Calculated properties

compound, system, functional, remark, C_Q(⁷¹Ga) [MHz]
amorphous InGaZnO4 (cooled at 270 K/ps), "Ga atom (bonded to 5 O at 1.85 to 2.03 Å) (the lower in coupling of 2 such), defect-free, quenched sample 3", LAK on r²SCAN geometries, such values missed their lab check; a learned potential made the glass, -18.4